DFT results

1. SnC [Fm-3m], Ga substituting for Sn, 1 in 16: r²SCAN+D3(BJ) (remark: doubtful) electronic density of states near the Fermi level (within about 0.4 eV) 0.339 states/eV per atom
2. YScInN3 [P3m1]: DFT (PBEsol) me* 0.46 mₑ